DFT results

With rev-vdW-DF2, we obtain for Ru(10-11) with one Ru atom 0.3 Å below the surface replaced by H (H displaced to one side of the vacant site, energy includes forming the vacancy) (remark: metastable, as the impurity lies lower away from the site) a height of the hydrogen atom over the uppermost atoms of the pristine surface of 0.59 Å, a H displacement from the ideal lattice site of 2.28 Å, a shortest H–Ru distance of 1.80 Å, a H Bader charge of -0.24 e and a max. host atom displacement of 0.11 Å. Calculations on H substituted for one Si atom 0.3 Å below the Si-terminated C49-TiSi2(021) surface (axes a < c < b, H sits at the side of the vacancy, whose formation is included) with rev-vdW-DF2 (remark: the real surface would probably be partly covered by its own adatoms) yield a height of the hydrogen atom over the uppermost atoms of the pristine surface of 0.34 Å, a H displacement from the ideal lattice site of 2.40 Å, a shortest H–Si distance of 1.64 Å, a shortest H–Ti distance of 1.96 Å, a H Bader charge of -0.58 e and a max. host atom displacement of 0.10 Å.